Simulation summary

Experiment gives unstrained PtAl (P213) a density of 12.8 g/cm³ (X-ray). According to DFT (PBE), B2 PtAl in Pm-3m, no. 221 (-1.5% equibiaxial strain in (001)) has a density of 12.51 g/cm³, a mean distance to the nearest neighbour of 2.677 Å, a shortest distance from Pt to its first shell of neighbours of 2.677 Å, a longest distance from Pt to its first shell of neighbours of 2.677 Å and a strain normal to the (001) plane of 3.052 %.